Simulation summary

compound & case & method & remark & principal ²⁷Al hyperfine value (smallest in size) [MHz] & principal ²⁷Al hyperfine value (middle in size) [MHz] & principal ²⁷Al hyperfine value (largest in size) [MHz] \\
\hline
aluminium nitride & pair made of a substitutional C impurity at the N site and a substitutional Y impurity at the Al site, charge 0, spin 1/2, about C3v symmetry, nucleus: Al with 4 N at 1.89 to 1.95 Å, 7.15 Å from the atom with the most spin & hybrid DFT (HSE06) & the isotropic part lacks core polarization & 0.74 & 0.74 & 1.50 \\
α-aluminum(III) oxide & substitutional Ir impurity at the Al site, charge +3, spin 3/2, about C3 symmetry, nucleus: Al with 6 O at 1.78 to 2.15 Å, 2.79 Å from the atom with the most spin & hybrid DFT (HSE06) & the isotropic part lacks core polarization & -0.11 & -2.21 & -2.21 \\